Within r2SCAN+rVV10, (La, P) co-doped monoclinic Hf₀.₅Zr₀.₅O₂ (P21/c) with 6.25% La and 6.25% P on the cation sites (stress-free, one quasi-random Hf14Zr14La2P2O64 cell) is found to have an angle between the a and c axes of the monoclinic cell (β) of 99.2 deg and a volume per cation site of 35.67 Å³.
Within r2SCAN+rVV10, manganese-doped Hf₀.₅Zr₀.₅O₂, monoclinic P21/c polymorph, 9.38% cation-site substitution, 4.69% of O sites vacant as compensation (stress-free, one quasi-random Zr15Hf14Mn3O61 cell) is found to have an angle between the a and c axes of the monoclinic cell (β) of 98.9 deg, a volume per cation site of 34.61 Å³ and a net spin moment per supercell from a spin-parallel start of 15 μB.
Within r2SCAN+rVV10, monoclinic (P21/c) ZrO2 with Sc on 6.25% of the cation sites and compensating vacancies on 1.56% of the O sites (clamped to the polar phase's (001) plane at -3% biaxial strain, in its own lowest orientation, one quasi-random Zr30Sc2O63 cell) is found to have an angle between the a and c axes of the monoclinic cell (β) of 97.6 deg, a volume per cation site of 33.60 Å³ and an average in-plane stress (positive = tensile, negative = compressive) of -14.0 GPa.
Within r2SCAN+rVV10, P21/c ZrO₂ co-doped with 3.12% Al on the cation sublattice and 1.56% F on the anion sublattice (stress-free, one quasi-random Zr31AlO63F cell) is found to have an angle between the a and c axes of the monoclinic cell (β) of 99.1 deg and a volume per cation site of 35.01 Å³.
Within r2SCAN+rVV10, nickel-doped HfO₂, monoclinic P21/c polymorph, 9.38% cation-site substitution, 4.69% of O sites vacant as compensation (stress-free, one quasi-random Hf29Ni3O61 cell) is found to have an angle between the a and c axes of the monoclinic cell (β) of 99.1 deg, a volume per cation site of 34.14 Å³ and a net spin moment per supercell from a spin-parallel start of 6 μB.
Within r2SCAN+rVV10, monoclinic (P21/c) ZrO2 with Ba on 6.25% of the cation sites and compensating vacancies on 3.12% of the O sites (clamped to the polar phase's (001) plane at -2% biaxial strain, in its own lowest orientation, one quasi-random Zr30Ba2O62 cell) is found to have an angle between the a and c axes of the monoclinic cell (β) of 97.1 deg, a volume per cation site of 34.40 Å³ and an average in-plane stress (positive = tensile, negative = compressive) of -8.1 GPa.
HfO₂ in the monoclinic P21/c phase with cation-site fractions of 12.5% Y and 6.25% Ge and a compensating O-site vacancy fraction of 3.12% (stress-free, one quasi-random Hf26Y4Ge2O62 cell) was studied in r2SCAN+rVV10, where its angle between the a and c axes of the monoclinic cell (β) equals 99.1 deg and its volume per cation site equals 34.64 Å³.
Within r2SCAN+rVV10, ZrO₂ in the monoclinic P21/c phase with cation-site fractions of 6.25% Al and 6.25% Sc and a compensating O-site vacancy fraction of 3.12% (stress-free, one quasi-random Zr28Al2Sc2O62 cell) is found to have an angle between the a and c axes of the monoclinic cell (β) of 99.2 deg and a volume per cation site of 34.61 Å³.
Within r2SCAN+rVV10, (Sc, P) co-doped monoclinic HfO₂ (P21/c) with 9.38% Sc and 9.38% P on the cation sites (stress-free, one quasi-random Hf26Sc3P3O64 cell) is found to have an angle between the a and c axes of the monoclinic cell (β) of 99.7 deg and a volume per cation site of 34.09 Å³.
Within r2SCAN+rVV10, (In, Nb) co-doped monoclinic HfO₂ (P21/c) with 6.25% In and 6.25% Nb on the cation sites (stress-free, one quasi-random Hf28In2Nb2O64 cell) is found to have an angle between the a and c axes of the monoclinic cell (β) of 99.1 deg and a volume per cation site of 34.21 Å³.
P21/c Hf₀.₅Zr₀.₅O₂ (clamped to the polar phase's (011) plane at +3% biaxial strain, in its own lowest orientation, one quasi-random Hf16Zr16O64 cell) was studied in r2SCAN+rVV10, where its angle between the a and c axes of the monoclinic cell (β) equals 95.1 deg, its volume per cation site equals 33.46 Å³ and its average in-plane stress (positive = tensile, negative = compressive) equals -0.2 GPa.
Within r2SCAN+rVV10, (Ga, Ta) co-doped monoclinic Hf₀.₅Zr₀.₅O₂ (P21/c) with 6.25% Ga and 6.25% Ta on the cation sites (stress-free, one quasi-random Hf14Zr14Ga2Ta2O64 cell) is found to have an angle between the a and c axes of the monoclinic cell (β) of 99.0 deg and a volume per cation site of 34.30 Å³.
Within r2SCAN+rVV10, (Lu, Ta) co-doped monoclinic HfO₂ (P21/c) with 6.25% Lu and 6.25% Ta on the cation sites (stress-free, one quasi-random Hf28Lu2Ta2O64 cell) is found to have an angle between the a and c axes of the monoclinic cell (β) of 99.2 deg and a volume per cation site of 34.29 Å³.
(Al, Nb) co-doped monoclinic HfO₂ (P21/c) with 12.5% Al and 12.5% Nb on the cation sites (stress-free, one quasi-random Hf24Al4Nb4O64 cell) was studied in r2SCAN+rVV10, where its angle between the a and c axes of the monoclinic cell (β) equals 98.4 deg and its volume per cation site equals 33.29 Å³.
Within r2SCAN+rVV10, barium-doped Hf₀.₅Zr₀.₅O₂, monoclinic P21/c polymorph, 3.12% cation-site substitution, 1.56% of O sites vacant as compensation (stress-free, one quasi-random Zr16Hf15BaO63 cell) is found to have an angle between the a and c axes of the monoclinic cell (β) of 98.9 deg and a volume per cation site of 34.88 Å³.
Within r2SCAN+rVV10, monoclinic (P21/c) Hf0.5Zr0.5O2 with Sc on 12.5% of the cation sites and Nb on 12.5% of the cation sites (stress-free, one quasi-random Hf12Zr12Sc4Nb4O64 cell) is found to have an angle between the a and c axes of the monoclinic cell (β) of 99.2 deg and a volume per cation site of 34.12 Å³.